Computed values

With HSE06, we obtain for Rh(Hf) in monoclinic HfO2 (P21/c) (μ_tot(q = -3) = 0 μB, μ_tot(q = -4) = 1 μB, q = -3 in a metastable atomic configuration) (remark: one charge is never the lowest (negative U)) a mass-weighted displacement ΔQ between the charge states (-3/-4) of 3.75 amu^½ Å and a largest displacement of an atom between the charge states (-3/-4) of 0.51 Å.